According to r2SCAN+SOC, indium incorporated on the gold sublattice (In_Au) in Ba2AuAg3Sn4 (space group P-4m2, tetragonal) (site fraction 1/4) has a D(E) averaged from about 0.4 eV below to about 0.4 eV above E_F of 0.435 states/eV per atom.

According to vdW-DF-C09, HfAgZn (space group I4mm) has a D(E) averaged from about 0.4 eV below to about 0.4 eV above E_F of 0.738 states/eV per atom.